First-principles data

r²SCAN on PBEsol geometries gives randomly placed Zr atoms on W sites in W [Im-3m] (12.0 per 100 lattice sites) a rough share of the projected density of states at the Fermi level (on W) of 90 % and a rough share of the projected density of states at the Fermi level (on Zr) of 10 %.

DFT-r2SCAN predicts that an O atom (bonded to 3 In and 1 Ga; 2.97 Å from the defect) at interstitial H (charge -1; as a hydroxyl; nearest metals Ga at 2.3 Å, Ga at 2.5 Å, Ga at 2.5 Å, Ga at 2.6 Å and In at 3.0 Å) in amorphous In-Ga oxide (In:Ga = 1:2) (remark: such values missed their lab check; a learned potential made the glass; metals trap two of the electrons, and in HSE06 such forms are almost never as stable as charge +1; includes a lasting rearrangement of the glass) has a quadrupole coupling C_Q of ¹⁷O of 2.59 MHz and a field-gradient asymmetry η of 0.64.

ωB97X-D3(BJ) gives gaseous Zr(NMe2)3(SMe) (name: tris(dimethylamido)(methanethiolato)zirconium) a largest N-Zr-S angle of 112 degrees.

transition-state theory with Eckart tunneling on PW6B95-D3(BJ)//ωB97X-D3(BJ) predicts that the gas-phase oxidative addition IrCl(CO)2 + CH3CH2I → Ir(C2H5)ClI(CO)2 (remark: the same calculation in ωB97M-V missed its lab check on rates; may be far slower at low pressure; backside and radical paths weren't searched) has a log10 of the rate constant in cm³ molecule⁻¹ s⁻¹ (100 °C, high-pressure limit) of -16.1, a log10 of the rate constant in cm³ molecule⁻¹ s⁻¹ (200 °C, high-pressure limit) of -15.9, a log10 of the rate constant in cm³ molecule⁻¹ s⁻¹ (300 °C, high-pressure limit) of -15.8 and a log10 of the rate constant in cm³ molecule⁻¹ s⁻¹ (400 °C, high-pressure limit) of -15.6.

DD-r²SCAN gives carbon replacing oxygen complexed with an oxygen vacancy in alpha-quartz silica (net spin 1 μB at charge -1 and 0 μB at charge -2) (remark: such values missed their lab check) an emission width at 0 K (hole capture at charge -2) of 0.75 eV.

ωB97X-D3(BJ) gives the reactant complex of the gas-phase ligand exchange MoCl5 + Al(N(CH3)2)3 → Mo(N(CH3)2)Cl4 + Al(N(CH3)2)2Cl (doublet) a Mo-Cl distance (bond that the reaction breaks) of 2.33 Å, a Mo-Cl Mayer bond order (bond that the reaction breaks) of 0.95, a Al-N distance (bond that the reaction breaks) of 1.79 Å, a Al-N Mayer bond order (bond that the reaction breaks) of 1.09, a Mo-N distance (bond that the reaction forms) of 3.91 Å and a Mo-N Mayer bond order (bond that the reaction forms) of 0.00.

RPBE//rev-vdW-DF2 gives (CH3)3CNH2* → CH3C(CH2)(CH3)NH2* + H* on Mo(110) precovered with 10.7 CO/nm² (1.12 nm² cell) (remark: it binds differently on the clean surface) an energy of the transition state less that on the clean surface, both relative to the gas of 2.70 eV.

DFT-HSE06 predicts that bromine replacing oxygen in β-gallium oxide (charge +2, spin 1/2, on the O site with 3 Ga at a mean 1.91 Å, about C1 symmetry, nucleus: Br with 3 Ga at 2.48 to 2.64 Å and 2 O at 2.51 to 2.81 Å, part of the defect, 2.51 Å from the atom with the most spin) (remark: this charge is never the stable one) has a quadrupole coupling eQVzz/h of ⁷⁹Br of 192 MHz, a field-gradient asymmetry η of 0.57, a net spin on the atom (in its Voronoi cell) of 0.249 electrons, a net s spin on the atom (in its PAW sphere) of 0.011 electrons, a net p spin on the atom (in its PAW sphere) of 0.195 electrons and a net d spin on the atom (in its PAW sphere) of 0.002 electrons.

ωB97M-V//r²SCAN+rVV10 predicts that the ligand transfer F* + AlCl(CH3)2 → CH3* + AlFCl(CH3), which hands CH3 to a top Al atom (originally bonded to 2 O and 2 F; already with 1 CH3 in place of as many F) on fluorinated α-Al2O3 (0001) surface with an F coverage of 10.2 nm⁻² (1.37 nm² cell) (remark: r2SCAN+rVV10 missed its lab check on barriers; a higher saddle may lie on the way; a lower path may exist; the saddle may be that of another motion; the starting surface has a lower form) has an activation barrier (from the adsorbed state) of 2.07 eV, a transition-state energy (relative to the separated reactants) of 0.39 eV and a reverse barrier (from the adsorbed products) of 0.77 eV.

DD-r²SCAN predicts that chromium replacing hafnium in HZO (HfZrO4) [Pc] (net spin 2 μB at charge 0 and 3 μB at charge -1) (remark: the host also self-traps holes; such values missed their lab check) has a vertical emission energy if radiative (hole capture at charge -1) of 0.63 eV and a vertical photoionization energy (hole release from charge 0) of 3.20 eV.

DD-PBE0 on HSE06 geometries gives chlorine replacing carbon complexed with vanadium replacing silicon in 4H-silicon carbide (4H polytype, charge +2, spin 1, on the quasi-cubic site of C and the quasi-cubic site of Si, about C3v symmetry, nucleus: C with 4 Si at 1.93 to 1.96 Å and 1 V at 2.41 Å, 2.41 Å from the atom with the most spin) an isotropic ¹³C hyperfine coupling a of -3.47 MHz, an axial ¹³C hyperfine coupling b (A∥ = a + 2b) of 0.07 MHz and a net spin on the atom (in its Voronoi cell) of 0.022 electrons.

DFT-r2SCAN predicts that interstitial B at the coincidence interface of B20 CoSi(001) with N-terminated TiN(111) (one solute atom per 1.15 nm², matched at 6:15 surface cells, rotated by 0°, TiN strained by 1.5% and -2.4%) (remark: this method missed its lab check; an idealized interface, with no sites tried inside the TiN; r2SCAN probably overstates its magnetism; may not be fully relaxed; the host has moments that may be an artifact; the interface was relaxed in a higher electronic state) has a Rice-Wang change in the work of separation per solute atom (negative if embrittling) (solute on the CoSi fracture surface) of 1.63 eV and a change in the work of separation per area (solute on the CoSi fracture surface) of 0.23 J/m².

DFT-HSE06 predicts that tungsten replacing aluminum in normal spinel magnesium aluminate has a highest stable charge of 3 e and a lowest stable charge of -1 e.

PBEsol on rescaled r²SCAN geometries gives fluorine in an interstitial position in cubic cobalt disilicide (CoSi2) [Fm-3m] (another low site, F next to 2 Si, host Co displaced off the lattice sites, 1.07 Å from the nearest ideal Co site) (remark: not checked against measurements) a relative energy (above r2SCAN's most stable site, which has F next to 2 Si, host Co displaced off the lattice sites; without zero-point energy) of 0.01 eV.

DFT-PBEsol predicts that Cu diffusion along the coincidence interface of Ru(0001) with N-terminated WC-type TaN(0001) (matched at 16:13 surface cells, rotated by 13.9°, TaN strained by 2.2% and 2.2%) (remark: the same calculation in r2SCAN missed its lab check; an idealized interface; not relaxed in its magnetic state) has a segregation energy from its most stable site in bulk Ru (negative if bound) of -0.86 eV.

RPBE//rev-vdW-DF2 gives H2* dissociation to 2 H* on Ir(111) pre-covered with 5.8 N atoms/nm² (1.03 nm² cell) (remark: the saddle is mainly another motion than the bond's breaking) a reverse activation barrier from the separately adsorbed products of 0.75 eV and an energy of the transition state relative to the gas-phase reactant of 0.16 eV.

LAK on r²SCAN geometries predicts that an O atom (bonded to 1 In, 1 Ga and 1 Zn at 1.82 to 2.10 Å) in amorphous indium gallium zinc oxide with an atomic ratio of In:Ga:Zn = 4:1:1 (defect-free, quenched sample 5) (remark: such values missed their lab check; a learned potential made the glass) has a quadrupole coupling C_Q of ¹⁷O of 4.42 MHz.

PBEsol ΔSCF on r²SCAN+rVV10 geometries gives a B atom (in BH2; bonded to 2 H, and to O of the surface) of reacted B2H6 (split into BH2 (on Hf and O) and BH4 (on Hf)) on clean monoclinic HfO2(001) surface (coverage 0.95 per nm²) (remark: not checked against measurements; the surface is metastable, as it has a lower form; other products may be lower) a core-level B 1s binding-energy shift (relative to B bonded to 4 H and B in gaseous B2H6) of -0.19 eV.

HSE06 on r²SCAN geometries predicts that an O atom (bonded to 1 In, 1 Ga and 2 Zn; 2.88 Å from the defect) at an O vacancy holding two H (charge 0; as two H on metals; the missing O was bonded to 1 In and 2 Zn; nearest metals Zn at 2.0 Å, In at 2.0 Å, Zn at 2.3 Å, In at 3.2 Å and Ga at 3.5 Å) in amorphous indium gallium zinc oxide with an atomic ratio of In:Ga:Zn = 3:1:2 (remark: such values missed their lab check; a learned potential made the glass) has a quadrupole coupling C_Q of ¹⁷O of 2.30 MHz.

PBE0-D3(BJ)//ωB97X-D3(BJ) gives the product complex (PC) for the silylation RhCl3(g) + SiHCl3(g) → Rh(SiCl3)Cl2(g) + HCl(g) (singlet) (remark: not checked against measurements; a ground state's spin is unsure) an enthalpy at 298 K relative to the separated reactants of -157.7 kJ/mol.

binary-encounter-Bethe (BEB) theory on G0W0 levels//ωB97X-D3(BJ) gives gaseous TiHF (name: fluorohydridotitanium) (remark: not checked against measurements) a peak total electron-impact ionization cross section of 5.96 Å² and an electron energy at the peak of the ionization cross section of 84 eV.

ωB97M-V/C-PCM//B3LYP-D4 gives the reaction Si(OH)3(OB(OH)2) + H2O2 → B(OH)3 + Si(OH)3(OOH) in aqueous solution (undissociated molecules at 1 mol/L in pure water, no explicit solvent) (remark: checked against only a few measurements) a Gibbs energy of reaction at 25 °C of 13.4 kJ/mol.

DFT (LDA) predicts that polar orthorhombic (Pca21) HfO2 with Si on 3.12% of the cation sites and Ti on 3.12% of the cation sites (stress-free, one quasi-random Hf30SiTiO64 cell, lowest unconstrained path found for polarization reversal in 32 formula units) (remark: not checked against measurements) has a switching barrier of 38.4 meV per formula unit.

LAK on r²SCAN geometries predicts that an O atom (bonded to 1 In and 3 Zn; to 2 In and 2 Zn without the defect; 3.72 Å from the defect) at an O vacancy (charge 0; the missing O was bonded to 3 In and 1 Zn; nearest metals In at 2.2 Å, In at 2.3 Å, Zn at 2.4 Å, Zn at 3.2 Å and Zn at 3.2 Å) in amorphous indium gallium zinc oxide with an atomic ratio of In:Ga:Zn = 2:1:3 (remark: such values missed their lab check; a learned potential made the glass; it may ionize in a larger cell; includes a lasting rearrangement of the glass) has a quadrupole coupling C_Q of ¹⁷O of -1.88 MHz.

r²SCAN-D4//ωB97X-D3(BJ) gives gaseous LaCl2(OEt) (name: dichloro(ethoxo)lanthanum) (remark: not checked against measurements) a vertical ionization energy of 9.34 eV, an adiabatic ionization energy of 8.92 eV, a vertical electron affinity of 1.00 eV, an adiabatic electron affinity of 1.06 eV and an anion vertical detachment energy of 1.18 eV.

PBEsol at r²SCAN's lattice gives aluminum replacing zirconium in monoclinic zirconia [P21/c] (charge -1, C1 symmetry, atom: the defect's Al, with 6 O as neighbours) a single-atom (Einstein) wavenumber (stiffest axis, with all other atoms held) of 381 cm-1.

DFT-PBEsol predicts that a rutile TiO2 supercell (16 formula units) with 1 Y substituting for Ti and 1 Cl for O (lowest arrangement found, stress-free, space group Cm, the ideal rutile cell's axes a ≤ b) (remark: not checked against measurements; the rutile cell can't hold a distortion that may lower it; undoped rutile TiO2 comes out much too soft; includes local shifts around the defects) has a mean polar displacement of Ti along a of 0.085 Å, a mean polar displacement of Ti along b of 0.085 Å and a mean polar displacement of Ti along c of 0.013 Å.

DFT-r2SCAN gives O vacancy in the vicinity of the a-InGaZnO4/a-HfO2 interface (6.7 Å into the amorphous InGaZnO4 from interface 2, total charge +1, reaction: H in the O vacancy → the vacancy + H on a nearby anion) (remark: one path at one site in one model; a route with other bond changes is lower; not checked against measurements) a forward barrier of 1.48 eV and a reverse barrier of 0.84 eV.

DFT-PBEsol predicts that a superlattice of alternating (001) layers of perovskite CaTiO3 and CaZrO3 (1 and 1 cation planes in turn, stress-free) (remark: not checked against measurements) has an energy relative to 0.5 perovskite CaTiO3 + 0.5 perovskite CaZrO3 of 68.5 meV per formula unit.

HSE06 on r²SCAN geometries gives an added Mo atom in a-CaMgSi2O6 (charge +3, mean over cells) (remark: not checked against measurements; a learned potential made the glass; a lower path may be missing) a barrier to migrate 10 Å from its lowest site of 4.34 eV.

RPBE on r²SCAN geometries gives Cr migration by the interstitial mechanism in Ta4N5 [I4/m] (remark: not checked against measurements; a lower path may be missing) a migration barrier (along [001]) of 4.43 eV, a upper bound on the migration barrier (in all three dimensions) of 4.91 eV and a solution energy at the highest saddle (against bulk Cr) of 6.15 eV.

DFT-r2SCAN gives a Ga atom (bonded to 4 O; 3.79 Å from the defect) at an O vacancy (charge +2; the missing O was bonded to 2 Ga and 1 Zn; nearest metals Ga at 2.0 Å, Ga at 2.4 Å, Zn at 2.9 Å, Ga at 3.0 Å and Zn at 3.7 Å) in amorphous Ga-Zn-O with Ga:Zn = 2:1 (remark: such values missed their lab check; a learned potential made the glass; includes a lasting rearrangement of the glass) a quadrupole coupling C_Q of ⁷¹Ga of -17.9 MHz and a field-gradient asymmetry η of 0.24.